Computed values

[r²SCAN] BaSrB₂O₅ in P1: static dielectric constant = 7.9
[r²SCAN] face-centered cubic palladium, under uniaxial strain of +3.6% in the [110] direction, other dimensions fixed: electron-phonon coupling constant λ = 0.434, electrons' mean free path at 300 K = 6.844 nm
[r²SCAN] ScV₂B₆ in P6/mmm: lattice constant a = 5.239 Å, lattice constant c = 3.181 Å, density = 4.649 g/cm³, mean distance to the nearest neighbour = 1.920 Å
[rVV10] VSn2S2Se4 in P3m1: net magnetic moment = 0.12 μB/atom